PBEsol+DMFT predicts that the Co-Rh-Ir compound CoRh2Ir [I-4m2, No. 119] has a max. long-lived d moment (PM state) of 0.861 μ_B, a max. instantaneous d moment of 1.700 μ_B and a quasiparticle mass renormalisation of 1.682.
SevenNet-l3i5 (machine-learned potential) predicts that the Sc-Hf-Ir compound ScHfIr2 [P4/mmm, No. 123] has a lowest zone-center optical phonon frequency (negative if imaginary) of 75.74 cm-1.
PBEsol gives the Sr-Mg-Ir-Ga compound SrMgIrGa [R3m, No. 160] a density of states within about 0.2 eV of the Fermi energy of 0.596 states/eV per atom, a shear modulus (VRH average) of 27.07 GPa, a polycrystalline Young's modulus (Hill) of 69.34 GPa, a second-order elastic constant C11 of 145.0 GPa, a second-order elastic constant C12 of 66.01 GPa and a second-order elastic constant C13 of 26.78 GPa.
LC-ωPBE gives Sr4Te3 (strontium telluride) [R-3m, No. 166] (P = 1.5 GPa) an atomic volume of 39 A^3/atom.
PET-OMAD-S (machine-learned potential) predicts that Mg3ZnSeTe3 [Cm, No. 8] ((100) plane strained biaxially by +1.5%) has an E_strain of 2.930 meV per atom and an average in-plane stress (tensile positive) of 1.017 GPa.
r2SCAN+D3(BJ) gives ZrSn3SSe7 [P3m1, No. 156] a hole effective mass (harmonic mean over directions) of 0.313 m0.
PBEsol predicts that MgHgZnCdTe4 [Cm, No. 8] ((010) plane strained biaxially by -3%) has an atomic volume of 32 A^3/atom.
LDA predicts that the W-Cu compound W3Cu2 [I4/mmm, No. 139] has a calculated bandgap of 0.0 eV.
r2SCAN predicts that Hf2TiMnAl3 [P6mm] (remark: doubtful; without LO-TO splitting) has a top zone-centre optical mode of 476 cm-1.
PBEsol gives Sc6InN7 (scandium indium nitride) [R-3, No. 148] a static εr of 46.
HSEsol+SOC predicts that LuHfZr2N [P4/mmm] has a density of states within about 0.2 eV of the Fermi energy of 0.727 states/eV per atom.
PBEsol gives LiAgGa2S4 (lithium silver gallium sulfide) [I-42m, No. 121] ((001) plane strained biaxially by +1.2%) an E_strain of 1.434 meV per atom and an average in-plane stress (tensile positive) of 0.976 GPa.
HSE06 predicts that the Ru-Ag-Ga-Al compound RuAgGaAl [F-43m, No. 216] has an atomic volume of 15 A^3/atom.
PBEsol gives Cs2SeI4 [I4/mmm, No. 139] (+2.4% biaxial strain parallel to (001), zero out-of-plane strain) (remark: without LO-TO splitting) a top zone-centre optical mode of 150 cm-1.
PBEsol gives Mg6Tl2N (magnesium thallium nitride) [Fm-3m, No. 225] a bulk modulus K of 51 GPa.
HSE06 predicts that In3Y2SbTe6 [Cm, No. 8] has an electron effective mass m* of 0.33 m0.